| compound | symmetry | system | method | largest screened d-shell local moment in the paramagnetic phase [μB] | instantaneous d-shell moment (maximum over sites) [μB] |
|---|---|---|---|---|---|
| ZnV2O4 | I41/amd | - | PBEsol+DMFT | 1.880 | 2.130 |
| Mg3Rh3In | R-3m | Co substituting for Rh, 16.7% Co | PBEsol+DMFT | 0.543 | 1.381 |